monoclinic BaI$_{4}$V in P2/m, No. 10, ↑↑ spin arrangement | r²SCAN+D3(BJ) | highest spin moment of any atom: 2.566 μ_B
tetragonal AgCu$_{3}$Mo$_{2}$Ni$_{2}$ in P4mm, No. 99 | GGA-PBEsol | formation energy from the elements: 0.10 eV atom⁻¹
hexagonal Co$_{6}$Ge$_{6}$Hf in P6/mmm, No. 191 | LDA | calculated band gap: 0.00 eV
tetragonal Ni$_{5}$Pt$_{3}$ in I$\bar{4}$m2, No. 119 | MACE-MPA-0 (machine-learned potential) | polycrystalline shear modulus in the Voigt-Reuss-Hill approximation: 84.45 GPa | modulus of elasticity (Hill average): 224.4 GPa | c$_{11}$: 285.2 GPa | c$_{12}$: 184.2 GPa | c$_{13}$: 180.2 GPa | c$_{33}$: 304.0 GPa